| formula | system | theory | remark | minimum F–Cu separation [angstrom] | Bader charge of the F solute [e] | GB expansion along the plane normal, referenced to the clean GB [angstrom] |
|---|---|---|---|---|---|---|
| F at the Σ5 (310)[001] symmetric tilt grain boundary of Cu (fcc) | replacing Cu, 4.95 solute atoms per nm² | r2SCAN | the solute changed the boundary's structure | 2.10 | -0.77 | 0.01 |